First-principles data

formula; space group; functional; mean distance from the S site to its 2 nearest neighbours [Å]
CuYS2; C2/m, no. 12; DFT-HSE06; 2.374